Calculated properties

Q: What does LDA give for La4InAgS8 (F-43m) (remark: doubtful: it includes the strain energy of another functional's geometry)?
A: The energy of mixing from La5AgS8 and In5AgS8 in the F-43m structure is 19.23 meV/atom.